First-principles data

We ran HSE on a Si dangling bond (three Si back bonds) near the interface of HfO2/SiO2/Si(001) (0.7 Å deep in Si, interface 4, bottom Si(001)/SiO2 interface) (remark: one site in one model; one charge is only metastable; this method failed its lab check) and found that its E(+1/0) − EV, with EV of Si is -0.08 eV, its energy from the +1/0 defect level up to the conduction band minimum of silicon is 1.20 eV, its Fermi level above the amorphous HfO2 VBM at which charge states +1 and 0 have equal formation energy is 3.14 eV, its conduction band minimum of amorphous HfO2 minus the (+1/0) charge transition level is 2.41 eV, its Fermi level above the amorphous SiO2 VBM at which charge states +1 and 0 have equal formation energy is 3.70 eV and its conduction band minimum of amorphous SiO2 minus the (+1/0) charge transition level is 3.77 eV.